## ZnIr$_{2}$Te$_{4}$ (Fd$\bar{3}$m)
a search for other structures (r2SCAN+rVV10, from learned potentials' guesses) results
energy above this phase of the most stable alternative polymorph from a structure search: 58 meV per atom